* Al4Co2NiRu [P4/mmm, tetragonal], Pd-for-Ru substitution, 1 in 4: optB88-vdW density of states within about 0.4 eV of the Fermi energy 0.439 states/eV per atom
* GeS2Sc4 [P2_1/m, monoclinic]: TM density of states within about 0.4 eV of the Fermi energy 0.630 states/eV per atom
* Ir3Rh2 [I4/mmm], neutral Ir vacancy (next to 8 Ir and 4 Rh), 25-atom cell: r²SCAN avg. 1NN radial relaxation around the defect (+ outward, − inward) -0.024 Å, max. displacement of host atoms 0.049 Å
* CoMnSn4, (100) film, about 10 Å thick: HSE06 (remark: doubtful) workfunction 4.24 eV
* Cu2S3Si(100) [Cmc2_1, orthorhombic], 10.8 Å film: HSE06 IP 5.95 eV
* HfS2Se2Ta, Sb-for-Hf substitution in a sheet, 1 in 6: vdW-DF3-opt1 (remark: doubtful) workfunction 5.15 eV
* Ge3Si5Sn2 [Cm, monoclinic], neutral Si-on-Sn antisite defect (next to 2 Ge and 2 Si), 30-atom cell, from the pure elements: PET-OMat-S (machine-learned potential) defect formation energy -0.16 eV
* Cl6CrNaTl2(11-20) [P-3m1, trigonal], 6.9 Å film: PBEsol net spin moment 0.30 μB/atom
* CdSTe3Zn3 [Pm, monoclinic], neutral Te vacancy (site 6 of 6), 32-atom cell, from the pure elements: PET-OMAD-S+D3(BJ) (machine-learned potential) defect formation energy 3.16 eV
* Bi3Ca5O12 [P-62m, hexagonal], neutral O vacancy (3-fold site), 40-atom cell: PBEsol density of states within about 0.4 eV of the Fermi energy 0.130 states/eV per atom
* Al2As2InN(11-20) [P3m1, trigonal], 7.7 Å film: r2SCAN+rVV10 surface formation energy 0.86 J/m2
* Br4FeLi2 [Cmmm, orthorhombic], In-for-Fe substitution, 1 in 4: r²SCAN total spin magnetic moment of the cell 11 Bohr magnetons, largest local spin magnetic moment μ_spin 3.532 Bohr magnetons
* CdMg2Se4Zn [P3m1, trigonal]: PBEsol Debye temperature (elastic) 220.9 K
* BLaNRh [P4/nmm, tetragonal], Y-for-La substitution, 1 in 8: HSE06 substitution energy E_sub -0.07 eV
* Ag7Ga2Zn2 [Imm2, orthorhombic]: HSE06 density of states within about 0.4 eV of the Fermi energy 0.216 states/eV per atom
* InMgPt, (110) film, about 11 Å thick, with Pb for the outermost In: r²SCAN density of states within about 0.2 eV of the Fermi energy 0.463 states/eV per atom
* BrO4Rb [Pnma, orthorhombic]: MACE-MPA-0 (machine-learned potential) lowest Γ-point phonon frequency excluding acoustic modes (imaginary reported as negative) -35.71 cm-1
* copper aluminate (CuAl2O4) [Fddd, orthorhombic], Ni-for-Cu substitution, 1 in 4: PBEsol+DMFT maximum long-time d-shell magnetic moment in the paramagnetic phase 1.910 Bohr magnetons, largest instantaneous d-shell moment m_inst 1.934 Bohr magnetons
* beta-zinc molybdate, Sn-for-Mo substitution, 1 in 4: WC total spin magnetic moment of the cell 2 Bohr magnetons, largest local spin magnetic moment μ_spin 0.646 Bohr magnetons
* TiPdGe [F-43m], neutral Ge-on-Ti antisite, 24-atom cell, from the pure elements: PBEsol defect formation energy 2.09 eV
* Au2AlGaS4 [I222]: rev-vdW-DF2 heat of formation -0.66 eV atom⁻¹
* CuLi2PS4 [Aem2, orthorhombic]: HSE06 V/N 18.8 Å³ per atom
* Co2Rh(100) [P4/nmm, tetragonal], 6.5 Å film: PBEsol workfunction 4.57 eV
* Al3BN2P2 [P3m1, trigonal]: PET-MAD-S 1.6 (machine-learned potential) (remark: without LO-TO splitting) highest Γ-point phonon frequency 814 cm-1
* As3Ba2Pd4Zn [P-4m2, tetragonal], Au-for-Pd substitution (site 2 of 3), 1 in 16: PBEsol density of states within about 0.4 eV of the Fermi energy 0.479 states/eV per atom
* monocalcium aluminate (CaAl2O4) [P2_1/m, monoclinic], Zr-for-Ca substitution, 1 in 4: DD-RSH-CAM calculated largest energy gap near the Fermi level 4.887 eV, calculated HOMO-LUMO gap 2.940 eV, total spin magnetic moment of the cell 2 Bohr magnetons, largest local spin magnetic moment μ_spin 1.273 Bohr magnetons
* TeS [P212121], neutral S-on-Te antisite (site 1 of 2), 32-atom cell: rVV10 calculated largest energy gap near the Fermi level 0.633 eV, calculated HOMO-LUMO gap 0.633 eV
* WFe2Al [P4/mmm], (110) surface, 16.1 Å film: HSE06 calculated bandgap energy 0.00 eV
* Sn2HgS3 [I4/mmm], (100) surface, 3.9 Å film: HSE06 IP 6.00 eV
* TiPd5Sb [P4/mmm], Cd substituting for Sb, 1 in 4: r²SCAN density of states within about 0.4 eV of the Fermi energy 0.447 states/eV per atom
* AuSbSr2 [Fm-3m, cubic], neutral Au vacancy, 32-atom cell, from the pure elements: PBEsol defect formation energy 1.00 eV
* Ag2Au6In [C2/m, monoclinic]: PBEsol incompressibility 146 GPa